DD-PBE0 on HSE06 geometries predicts that a substitutional nitrogen impurity at the oxygen site neighboring a substitutional nitrogen impurity at the oxygen site in cubic Y2O3 in Ia-3, No. 206 (charge +3, spin 1/2, about C1 symmetry, nucleus: O with 4 Y at 2.15 to 2.39 Å, 4.01 Å from the atom with the most spin) has an isotropic ¹⁷O hyperfine coupling a of -0.85 MHz, an axial ¹⁷O hyperfine coupling b (A∥ = a + 2b) of -1.47 MHz, a quadrupole coupling eQVzz/h of ¹⁷O of -1.37 MHz and a net spin on the atom (in its Voronoi cell) of 0.010 electrons. BEEF-vdW on rev-vdW-DF2 geometries gives an ordered monolayer of the carboxylic acid C9H18O2 (R-COOH → RCOO* + ½ H2, R = octyl) on pristine (110) facet of Cu (4.46 molecules per nm², 2 per cell) (remark: this kind of calculation missed its lab check; such changes were mostly too negative; a thicker slab binds a little more weakly) a change in work function on coating of -0.13 eV. r²SCAN gives an In atom (bonded to 6 O; 2.71 Å from the defect) at interstitial H (charge -1; as a hydroxyl; nearest metals Ga at 2.4 Å, In at 2.7 Å, Ga at 2.8 Å, Ga at 3.0 Å and Ga at 3.0 Å) in amorphous oxide with a metal composition of In:Ga:Zn = 3:2:1 (remark: not checked against measurements; a learned potential made the glass; metals trap two of the electrons, and in HSE06 such forms are almost never as stable as charge +1; without the cell's charged background, about 0.2 eV higher per unit of positive charge; with the core hole its sign may differ) an initial-state In 1s binding-energy shift (relative to its element's mean in the defect-free film) of 0.41 eV and an initial-state In 1s binding-energy shift (relative to the same atom without the defect) of 0.28 eV. optB86b-vdW gives a bilayer of BiTeCl (Te-Bi-Cl from the bottom) in AbC CaB stacking (sites lettered from the bottom, anions in capitals) (remark: not checked against measurements) an electrostatic potential step (vacuum above minus below) of -2017.8 mV. LC-ωPBE-D3(BJ)/SMD//B3LYP-D4 gives the aqueous cleavage of the Si-N bond of SiF3-NHSi(CH3)3 (a cluster model of SiCN) by water (3 further explicit waters, in pure water, associative path) (remark: this method missed its lab check; no saddle was found, so a constrained structure stands in for it) a Gibbs energy of the fourth transition state relative to the separated reactants (Si-N breaks, 25 °C) of 9.6 kJ/mol. r2SCAN molecular dynamics predicts that the recoil ejection of F from the surface of initially bare monoclinic HfO2(-111), then modified (added HF: 0.8 per nm²) (kick along the outward normal to the F atom, which has 2 F-Hf bonds to the surface and lies 0.81 Å below the highest atom, 1.31 nm² cell at 0 K, one trajectory after a recoil of 8.47 eV) (remark: the fragment may still share charge with the slab where its flight was stopped) has a magnetic moment within the F's atomic spheres (at 5.91 fs) of 0.00 μB, a magnetic moment within the F's atomic spheres (at 12.35 fs) of 0.00 μB, a magnetic moment within the F's atomic spheres (at 18.33 fs) of 0.00 μB, a magnetic moment within the F's atomic spheres (at 26.37 fs) of 0.00 μB, a magnetic moment within the F's atomic spheres (at 35.26 fs) of 0.00 μB and a magnetic moment within the F's atomic spheres (at 44.26 fs) of 0.00 μB. LAK on r2SCAN geometries gives a Zn atom (bonded to 5 O; 3.14 Å from the defect) at an O vacancy (charge +2; the missing O was bonded to 3 Ga; nearest metals Ga at 2.2 Å, Ga at 2.5 Å, Ga at 2.6 Å, Ga at 3.1 Å and Zn at 3.1 Å) in amorphous Ga-Zn oxide (Ga:Zn = 5:1) (remark: such values missed their lab check; a learned potential made the glass) a quadrupole coupling C_Q of ⁶⁷Zn of 9.6 MHz. r2SCAN on HSE06 geometries predicts that an interstitial hydrogen atom neighboring a substitutional lithium impurity at the gallium site in α-GaN (charge +1, spin 1, about Cs symmetry, nucleus: Ga with 4 N at 1.93 to 1.95 Å, 1.95 Å from the atom with the most spin, mean of 2 alike, the lower in isotropic coupling's size of 2 such) has a quadrupole coupling eQVzz/h of ⁶⁹Ga of 10.6 MHz and a net spin on the atom (in its Voronoi cell) of -0.007 electrons. harmonic transition-state theory on RPBE//rev-vdW-DF2 gives the reaction Ir(cod)(Cp)* → Ir(cyclo[CCH2CH2CHCHCH2CH2CH])(Cp)* + H* on Ir(211) precovered with 5.5 H per nm² (1.82 nm² cell, cod: 1,5-cyclooctadiene) (remark: an adsorbate's ring lies on the surface, and has nearly left its metal; the barrier may be far too high, as the path may not begin at the reactant's lowest pose; may be too fast, as any rise to the separated fragments isn't counted; the reactant is unbound in this method, so this means little) a log10 of the forward rate constant in s⁻¹ (200 °C) of 8.3, a log10 of the forward rate constant in s⁻¹ (300 °C) of 9.1 and a log10 of the forward rate constant in s⁻¹ (400 °C) of 9.6. TASK gives oxygen interstitial near the heterointerface of an amorphous HfO2 film on amorphous Al2O3 (5.8 Å into the amorphous HfO2 from interface 1, bonded to 3 Hf + 1 O at charge +2, bonded to 4 Hf at charge -2) (remark: one site in one model; a metastable level in HSE06; the glass itself may hold the carrier; the same calculation in HSE06 missed its lab check) a transition level above valence band of amorphous HfO2 (+2/+1) of 0.32 eV and a transition level above valence band of amorphous HfO2 (+1/0) of 0.13 eV. r2SCAN+rVV10//rev-vdW-DF2 gives NiCl adsorbed on the Ni/Si-terminated (111) surface of NiSi precovered with Ni at 7.8 nm⁻² (1.16 nm² cell) (remark: the same calculation in rev-vdW-DF2 missed its lab check on clean surfaces) a formation energy (against Ni(s), HCl(g) and H2(g)) of -1.75 eV and a change in adsorption energy from the clean surface (positive if weaker) of 0.30 eV. HSE06 predicts that a substitutional gallium impurity at the indium site neighboring a substitutional gallium impurity at the indium site in bixbyite In2O3 (in its lowest form at each charge) (remark: the supercell may bias an open shell's anisotropy; not checked against measurements) has a lowest principal value of the elastic dipole (positive if it expands the crystal) (charge +1, Fermi level at the valence band top) of -16.6 eV, a middle principal value of the elastic dipole (positive if it expands the crystal) (charge +1, Fermi level at the valence band top) of -14.2 eV and a highest principal value of the elastic dipole (positive if it expands the crystal) (charge +1, Fermi level at the valence band top) of -12.6 eV. RPBE on r2SCAN+rVV10 geometries predicts that t-PbZr0.5Ti0.5O3(001) (space group P4mm) between Rh-terminated RhAl(001) electrodes in short circuit (16 cation planes thick, ending in (Zr,Ti)O2 below and PbO above, ordered alloy, CsCl-type RhAl strained to fit the film, abrupt single-domain model, at the top electrode) (remark: the same calculation in r2SCAN+rVV10 missed its lab check; the electrode is strained by up to 5.2%; a band edge is near the Fermi level in r2SCAN+rVV10, so carriers may spill into the film; includes any change in the interface's bonding) has a change in the electron barrier on polarization switching (pointing away from the electrode minus toward it) of 0.56 eV. BEEF-vdW on rescaled rev-vdW-DF2 geometries predicts that subsurface interstitial P under the Pd(111) surface (1.7 P atoms/nm², most stable site 2.15 to 4.3 Å deep) (remark: the same calculation in rev-vdW-DF2 missed its lab check on pure metals) has an absorption energy (P taken from gaseous PH3 minus 3/2 H2, negative if exothermic) of -1.44 eV and an energy relative to P on the surface of 0.28 eV. LAK on r2SCAN geometries predicts that an O atom (bonded to 2 Ga and 1 Zn; 3.10 Å from the defect) at an O vacancy holding one H (charge +1; as H on metal; the missing O was bonded to 2 Ga and 2 Zn; nearest metals Ga at 2.2 Å, Zn at 2.4 Å, Ga at 2.4 Å, Zn at 2.6 Å and Ga at 3.5 Å) in amorphous Ga-Zn mixed oxide with a molar Ga-to-Zn ratio of 2:1 (remark: such values missed their lab check; a learned potential made the glass) has a quadrupole coupling C_Q of ¹⁷O of 4.55 MHz. r²SCAN predicts that oxygen interstitial near the heterointerface of an amorphous HfO2 film on amorphous InGaZn4O7 (1.6 Å into the amorphous HfO2 from interface 2, bonded to 1 O at charge +2, bonded to 1 Hf + 1 In + 2 Zn at charge -2, Fermi level at the VBM of amorphous InGaZn4O7, against O2 molecules) (remark: one site in one model; its depth differs with its charge; not checked against measurements) has a formation energy (charge +1) of -0.23 eV. B2GP-PLYP-D3(BJ)//ωB97X-D3(BJ) gives the gas-phase dissociative electron attachment e⁻ + NbF4(OtBu) → NbF4 + OtBu⁻ (remark: not checked against measurements) a thermochemical threshold energy at 0 K of 2.48 eV. RPBE//rev-vdW-DF2 predicts that surface reaction Ti(CH3)Cl3* → TiCl3* + CH3* over Si-terminated C54-phase TiSi2(111) pre-covered by 5.9 I atoms per square nanometre (1.36 nm² cell) (remark: the layer has a lower arrangement that the search missed; any barrier to entering the layer is left out; only an estimate, as no saddle converged) has an energy of the transition state relative to the gas-phase reactant of 1.25 eV. optB88-vdW//rev-vdW-DF2 predicts that the reaction MoF5* + SiI3* → MoF4* + SiFI3* on Mo/Si-terminated tetragonal MoSi2(110) (remark: the same calculation in rev-vdW-DF2 missed its lab check; only an estimate, as no saddle converged; further bonds break past the saddle) has an activation barrier from the separately adsorbed reactants of 0.79 eV. binary-encounter-Bethe (BEB) theory on G0W0 levels//ωB97X-D3(BJ) predicts that gaseous P(tBu) (name: (tert-butyl)phosphorus) (remark: this method missed its lab check) has a peak total electron-impact ionization cross section of 15.7 Å². HSE06-D3(BJ)//r2SCAN+rVV10 with a CCSD(T) cluster correction predicts that the reaction O-H* + InMe3 → O-InMe2* + CH4 (first ligand exchange) on β-Si3N4(0001) with 6.0 OH and 6.0 NH per nm² (1.50 nm² cell) (remark: not checked against measurements) has an adsorption energy before reaction (negative if bound) of -0.89 eV, a reaction energy (from the separated reactants to the separated products) of -1.58 eV, a reaction energy (from the separated reactants to the adsorbed products, before desorption) of -1.80 eV and a desorption energy of the gaseous product of 0.22 eV. r²SCAN gives Cu at the Ir(111)/Ti(0001) coincidence interface (one solute atom per 1.02 nm², matched at 16:13 surface cells, rotated by 13.9°, Ti strained by 2.7% and 2.7%) (remark: not checked against measurements; an idealized interface, with no sites tried inside the Ti; the interface's composition is only metastable; a lower structure may exist; the conductor would break within itself first) a free-surface segregation energy from a substitutional site in bulk Ir (negative if bound) (solute on the Ir fracture surface) of -0.44 eV. r²SCAN gives a missing gallium atom neighboring a substitutional silicon impurity at the gallium site in zinc-blende GaP (charge 0, Cs symmetry, local vibrational mode: the 4th highest of 4, mostly of atoms other than the defect's Si, in a phonon gap) (remark: the ground state's spin is unsure) a share of the mode's kinetic energy (on a P 2.24 Å from the defect's Si) of 0.40, a share of the mode's kinetic energy (on a nearby Ga, the higher in share of 2 such) of 0.13, a share of the mode's kinetic energy (on a nearby Ga, the lower in share of 2 such) of 0.11, a share of the mode's kinetic energy (on the defect's Si) of 0.07, a share of the mode's kinetic energy (on a P 2.30 Å from the defect's Si) of 0.06 and a share of the mode's kinetic energy (on a nearby P) of 0.02. PBEsol ΔSCF on r2SCAN geometries gives an interstitial hydrogen atom neighboring a substitutional selenium impurity at the arsenic site in zinc-blende GaAs (charge 0, atom: Ga with 1 H at 1.62 Å and 3 As at 2.42 Å, 1.6 Å from the defect) (remark: such values missed their lab check, which had only other elements; one k-point can split like atoms by about 0.3 eV) a core-level Ga 2p binding-energy shift (relative to the perfect crystal) of -0.43 eV. r2SCAN+SOC gives ScPtGa in Pnma, No. 62 (remark: not checked against measurements) a product ρλ of resistivity and mean free path (constant mean free path, along a) of 10.0 ×10⁻¹⁶ Ω m², a product ρλ of resistivity and mean free path (constant mean free path, along b) of 14.6 ×10⁻¹⁶ Ω m², a product ρλ of resistivity and mean free path (constant mean free path, along c) of 27.3 ×10⁻¹⁶ Ω m² and a product ρλ of resistivity and mean free path (constant mean free path, averaged over directions) of 14.7 ×10⁻¹⁶ Ω m². rev-vdW-DF2 gives SiH3SiH2SiH2 on the Si-terminated IrSi(011) surface (axes b < a < c) with a precoverage of 8.9 Cl per nm² (1.57 nm² cell) a shortest bond from adsorbate Si to surface Ir of 2.39 Å, a shortest bond from adsorbate H to surface Ir of 1.71 Å, a longest Si-H bond length within the adsorbate of 1.75 Å and a longest Si-Si bond length within the adsorbate of 2.37 Å. r²SCAN predicts that zinc blende GaN with Sr on 4.17% of the cation sites and Hf on 4.17% of the cation sites (stress-free, one quasi-random Ga44Sr2Hf2N48 cell) (remark: not checked against measurements) has a lattice constant a of 4.560 Å. PBEsol on r2SCAN geometries gives Nb on Si's site in TaSi2 in P6222 (rich limits set by the pure elements or spontaneous vacancies, ignoring other compounds) (remark: not checked against measurements) a solution energy (Ta-rich, Nb from bulk Nb) of 1.35 eV and a solution energy (Si-rich, Nb from bulk Nb) of 2.22 eV. r²SCAN gives a free-standing (11-20) slab, 1.2 nm thick, of Ni2Al3 in P-3m1, No. 164 (6 atomic layers, 300 K, current along [1-100]) (remark: not checked against measurements) a ballistic conductance per width of 8.10 G₀/nm, a ballistic conductance per cross-sectional area of 0.523 ×10¹⁵ S/m², a ratio to the bulk's ballistic conductance per area of 0.909 and a ratio to the bulk's conductivity (at the same constant relaxation time) of 0.598. ωB97X-D3(BJ) predicts that gaseous NbCl4(OSiMe3)⁺ (doublet, cation of: tetrachloro(trimethylsiloxo)niobium) has a zero-point energy of 3.312 eV. r²SCAN gives CdSe in F-43m (in shear on (111) along [11-2], other stresses relaxed) a shear modulus (at small strain) of 10.8 GPa. ωB97M-V//r2SCAN+rVV10 predicts that the reaction Al(OiPr)* + F* + iPrOH(g) → Al(OiPr)2* + HF(g) at a top Al atom (originally bonded to 3 O and 3 F) on fluorinated α-Al2O3(0001) with 15.3×10¹⁴ F/cm² (1.37 nm² cell) (remark: not checked against measurements; a state may be metastable) has a reaction energy of the ligand's uptake of 0.83 eV.